{"compound": "LiBaSbCl6", "space_group": "P312", "method": "r2SCAN+rVV10", "average volume per atom [Å3/atom]": 28.8}
{"compound": "Rb2CeNpN4", "space_group": "P2/m, no. 10", "method": "r2SCAN meta-GGA", "average volume per atom [Å3/atom]": 18.3}
{"compound": "Sc5Ru3", "space_group": "P4/mmm, no. 123", "method": "r2SCAN meta-GGA", "average volume per atom [Å3/atom]": 18.9}
{"compound": "Na4NiF6", "space_group": "R-3c, no. 167", "method": "r2SCAN+U", "average volume per atom [Å3/atom]": 12.0}